Simulation summary

When ordered Mg2.5Cd0.5Pt2Au (space group I4/mmm, tetragonal) is calculated with PBEsol, the compression modulus is 124 GPa.
We ran HSE06 on Zr6PtAg (space group Pm-3, cubic) and found that its calculated band gap Eg is 0.00 eV.
When MgHg2S3 (space group Cmc21, orthorhombic) is calculated with r²SCAN+D3(BJ), the calculated band gap Eg is 1.15 eV.
We ran r2SCAN on ScMnFe2Co2 (space group Imm2, orthorhombic) and found that its density is 6.791 g cm⁻³, its avg. NN distance rNN is 2.543 Å, its length of lattice vector a is 4.826 Å, its unit cell dimension b is 4.910 Å, its unit-cell parameter c is 6.800 Å and its average distance d_avg from Fe to the 6 nearest atoms is 2.431 Å.
When ordered Mg0.25Cd0.75S (space group P-4m2, tetragonal) is calculated with PBEsol (remark: without LO-TO splitting), the top zone-centre optical mode is 354 1/cm.
We ran HSE06 on Cd4LaY (space group F-43m, cubic) and found that its calculated band gap Eg is 0.00 eV.
When ordered Al0.5In0.5Sc (space group Cmcm, orthorhombic) is calculated with PBEsol (remark: doubtful: this method may have relaxed the cell to another structure than the given one), the resistivity ρ at 300 K is 27.2 μΩ·cm.
When CdPd5As (space group P4/mmm, tetragonal) is calculated with optB86b-vdW, the volume per atom is 16.2 Å³/atom.
When MgBeHg2Te4 (space group I-42m) is calculated with PBEsol, the compression modulus is 44 GPa.
We ran PBEsol on Sn4SiGe3 (space group Pmm2) and found that its volume per atom is 28.1 Å³/atom.
We ran r2SCAN on CdZnSeTe (space group Pmm2) (+3% biaxial strain in the (001) plane) and found that its length of lattice vector a is 4.418 Å, its unit cell dimension b is 4.475 Å, its unit-cell parameter c is 5.911 Å, its density is 5.461 g cm⁻³, its avg. NN distance rNN is 2.606 Å and its minimum distance from Cd to its nearest neighbors is 2.683 Å.
We ran vdW-DF3-opt2 on HfTi2C2N (space group P3m1) and found that its DOS within ~0.2 eV of EF is 0.219 states/eV per atom.
When CuAu (space group P6/mmm, hexagonal) is calculated with SOGGA, the DOS within ~0.2 eV of EF is 0.326 states/eV per atom.
We ran PBEsol on Ti4CO (space group P2/m, monoclinic) (in the Zr4CO lattice) and found that its avg. NN distance rNN is 2.153 Å and its ⟨dNN⟩ (Ti site, 3-fold coordination) is 2.188 Å.
When Ge2O3 (space group P21/c, monoclinic) is calculated with MACE-MPA-0 (machine-learned potential) (remark: without LO-TO splitting), the top zone-centre optical mode is 603 1/cm.
When Mn2AuC (space group C2/m, monoclinic) is calculated with HSE06, the volume per atom is 13.0 Å³/atom.
When ordered Cd0.75Zn0.25Se0.75Te0.25 (space group Cm, monoclinic) is calculated with HSE06, the length of lattice vector a is 16.07 Å, the unit cell dimension b is 4.328 Å, the unit-cell parameter c is 7.532 Å, the density is 5.498 g cm⁻³, the avg. NN distance rNN is 2.597 Å and the lattice parameter β (conventional cell) is 117.8 degrees.
We ran SevenNet-0+D3(BJ) (machine-learned potential) on ordered LaAl0.5In0.5O3 (space group R-3, rhombohedral) and found that its volume per atom is 12.5 Å³/atom.
We ran PBEsol on WAlN2 (space group P3m1) and found that its DOS within ~0.2 eV of EF is 0.664 states/eV per atom, its Fermi-surface average of vF is 2.439 10⁵ m/s, its Voigt–Reuss–Hill shear modulus is 102.5 GPa, its modulus of elasticity (Hill average) is 271.0 GPa, its stiffness matrix element C11 is 385.9 GPa and its stiffness matrix element C12 is 158.3 GPa.
When Ti3Ni2Ga (space group P4/mmm, tetragonal) (in the Sc3Ni2Ga lattice) is calculated with PBEsol+DMFT, the maximum PM-phase persistent d-shell moment is 0.504 μB, the maximum short-time (τ = 0) d-shell moment is 1.717 μB and the quasiparticle mass enhancement is 1.511.
When Ba2CdGa2O6 (space group C2/m, monoclinic) is calculated with HISS, the lowest optical phonon frequency at Γ (imaginary shown as negative) is -48.06 1/cm.
We ran r2SCAN on SrMg5Sb4 (space group P-3m1, trigonal) and found that its hole eff. mass (directional harmonic avg.) is 0.241 m0, its Voigt–Reuss–Hill shear modulus is 20.69 GPa, its modulus of elasticity (Hill average) is 53.66 GPa, its stiffness matrix element C11 is 78.40 GPa and its stiffness matrix element C12 is 36.50 GPa.
We ran PET-MAD-S 1.6+D3(BJ) (machine-learned potential) on ordered Cd0.5Hg0.25Zn0.25S (space group P3m1, trigonal) and found that its volume per atom is 23.7 Å³/atom.
We ran r2SCAN on SrBi2O6 (space group P-31m, trigonal) (P = 6 GPa) and found that its low-frequency dielectric constant is 10.6.
When Ca2PdAu (space group Fm-3m, cubic) (under biaxial strain of +0.5% in the (110) plane) is calculated with PET-OMat-S (machine-learned potential) (remark: without LO-TO splitting), the top zone-centre optical mode is 202 1/cm.
We ran evGW@r²SCAN on Cs2NaGaF6 (space group Fm-3m) and found that its calculated band gap Eg is 11.49 eV.
We ran HSE06 on ZrAgGa2 (space group P4/mmm, tetragonal) (P = 6 GPa) and found that its calculated band gap Eg is 0.00 eV.
We ran rVV10 on Sc3BiSeTe5 (space group Cm, monoclinic) (under biaxial strain of -2% in the (100) plane) (remark: without LO-TO splitting) and found that its top zone-centre optical mode is 251 1/cm.
We ran r2SCAN on SrB2Se4 (space group Cccm, orthorhombic) and found that its lowest optical phonon frequency at Γ (imaginary shown as negative) is 48.28 1/cm, its lattice thermal conductivity at room temperature, averaged over x, y and z is 4.676 W/(m·K) and its lattice thermal conductivity (κxx + κyy + κzz)/3 at room temperature with one isotope per element is 4.948 W/(m·K).
When LaSc2NSe2 (space group P-3m1, trigonal) is calculated with HSE06, the volume per atom is 18.9 Å³/atom.
We ran PBEsol on SrSnF6 (space group R-3m, rhombohedral) and found that its volume per atom is 13.8 Å³/atom.
We ran optB88-vdW on HfZn (space group P4/mmm, tetragonal) and found that its volume per atom is 17.8 Å³/atom.